We ran LDA on SrCd3O4 (Pm-3m) and found that its mixing energy relative to CdO and SrO in the Fm-3m structure is 37.50 meV atom⁻¹.